Computed values

| Formula | Symmetry | System | Method | Remark | Work function Φ [eV] |
|---|---|---|---|---|---|
| Rh4InSn6 | I-42m | (001) surface, 14.5 Å film | GGA-PBEsol | - | 4.6 |
| Ni8P | I4/mmm | (100) surface, 10.9 Å film | HSE06 | doubtful | 4.1 |
| Co$_2$YSi$_2$(100) slab | I4/mmm | 3.8 Å film | GGA-PBEsol | - | 4.3 |
| PtAg2 | - | (10-11) film, about 11 Å thick ({511} on the underlying cubic axes), with Au for the outermost Ag | TASK | - | 4.8 |